Computed values

Within the learned potential PET-MAD (on structures that it relaxed and DFT didn't), F4GaNa (Cmcm) (ion: Na, by: vacancy) is found to have a Na vacancy migration barrier from a machine-learned potential of 0.51 eV.